{"formula": "a free-standing (100) film of 6 cation layers cut from rutile (P42/mnm) TiO2", "case": "2×2 cell, with 3 H2O taken up on each face per 54 Å² cell", "xc": "LDA on r2SCAN+rVV10 geometries", "remark": "not checked against measurements; these methods wrongly put other TiO2 phases below rutile", "energy with respect to bulk rutile (P42/mnm) and gas-phase H2O at 0 K [meV per cation]": -70.7}